Calculated properties

O vacancy near the interface in ZrO2/SiO2/Si(001), 0.1 Å into a-SiO2 from interface 3, where SiO2 meets ZrO2 (second interface), site with 3 bonds to Zr by HSE (remark: one site in one model; this method missed its lab check) → energy level above the valence band of silicon for a vertical change of charge state from +1 to 0 1.28 eV, relaxation energy after the vertical transition from charge +1 to 0 0.86 eV, ΔQ between the relaxed geometries of charge states +1 and 0 3.2 amu^½ Å
O vacancy near the interface of HfO2/SiO2 on Si(001) (model 2), 1.6 Å into a-SiO2 from interface 3, where SiO2 meets HfO2 (second interface), neighbours: 1 Hf, 2 Si by HSE (remark: one site in one model; one charge is only metastable; this method missed its lab check; includes rebonding) → energy level above the valence band of silicon for a vertical change of charge state from +1 to 0 1.36 eV, relaxation energy after the vertical transition from charge +1 to 0 3.12 eV, ΔQ between the relaxed geometries of charge states +1 and 0 8.9 amu^½ Å